Compound  Symmetry  System  Theory  Remark  Result
Sc2PdAg  P4/mmm  (110) surface, 11.7 Å film  DFT-PBEsol  -  work function Φ 3.6 eV
Zr2RuZn  No. 123  (110) facet, thickness t = 6.9 Å  HISS  doubtful: it includes the strain energy of another functional's geometry  specific surface energy 2.0 J/m^2
Cu2NiSnO4  No. 10  substitutional Co on the Cu site (site 2 of 2), x_Co = 12.5%  DFT-HSE06  -  lattice parameter a 5.370 Å; b 3.169 Å; unit-cell parameter c 6.064 Å; doped-site bond distance d_avg, averaged over the 2 nearest neighbours 1.845 Å; volumetric strain based on volume per atom 0.259 %
C15b HfNi5  -  -  DFT-HSE06  -  formation energy from the elements -0.3 eV atom⁻¹
RuNiCu2  R3m  (11-20) surface, 7.7 Å film  SOGGA  -  work function Φ 4.5 eV
ScInS2  No. 166  -  DFT-r2SCAN  -  lattice parameter a 3.757 Å; unit-cell parameter c 22.30 Å
RbTl2F7  No. 65  (100) facet, thickness t = 3.4 Å  N12  doubtful: it includes the strain energy of another functional's geometry  specific surface energy 0.3 J/m^2
Fe5PtPdNi3  No. 38  (010) facet, thickness t = 3.6 Å  EAM (force field)  -  specific surface energy 2.0 J/m^2
Ta3W2Mo  No. 123  (110) facet, thickness t = 9.1 Å  SCAN+rVV10  doubtful: it includes the strain energy of another functional's geometry  specific surface energy 3.2 J/m^2
VMo3  -  (010)-cut slab, ~9 Å thick ({110} of the parent cubic lattice)  vdW-DF3-opt2  -  work function Φ 4.8 eV
CdZn5Te6  No. 146  substitutional Ag on the Zn site (site 3 of 3), substituted fraction x = 1/20  vdW-DF-cx  -  theoretical largest Eg near the Fermi energy 1.093 eV; theoretical energy gap between occupied and unoccupied states 0.000 eV
MoCoGa  No. 216  (110) facet, thickness t = 5.9 Å  HISS  -  theoretical bandgap 0.0 eV
Au5Ag2Al  No. 55  -  DFT-HSE06  doubtful: it includes the strain energy of another functional's geometry  formation energy from the elements -0.1 eV atom⁻¹
Zr3Pt2PdAlIn2  No. 38  -  DFT-r2SCAN  -  D(E) averaged from about 0.4 eV below to about 0.4 eV above EF 0.366 states/eV per atom; polycrystalline shear modulus in the Voigt-Reuss-Hill approximation 67.73 GPa; Young's modulus (Voigt–Reuss–Hill average) 176.0 GPa; νH 0.299; vL (polycrystal) 4.860 km s⁻¹; shear sound speed (polycrystalline) 2.600 km s⁻¹
Mo2Si3C5  No. 44  -  DFT-r2SCAN  -  formation energy from the elements 0.3 eV atom⁻¹
Mg3Y2Cu  No. 166  substitutional Sc on the Y site, substituted fraction x = 1/8  PET-MAD-S 1.6 (machine-learned potential)  -  energy of substitution 0.2 eV